Computed values

BEEF-vdW predicts that HfTaV₂O₆ (hafnium tantalum vanadium oxide) [R3, #146] (remark: not the ground state; doubtful: it includes the strain energy of another functional's geometry) has a heat of formation of -2.51 eV atom⁻¹. DFT (r2SCAN) gives LuCoGa5 [P4/mmm] a heat of formation of -0.44 eV atom⁻¹. rev-vdW-DF2 predicts that Mn₂CP₂O₂ [C2/m, #12] has a heat of formation of -0.42 eV atom⁻¹. DFT (LDA) predicts that CsZn4P2As [P4/mmm] has a heat of formation of -0.27 eV atom⁻¹.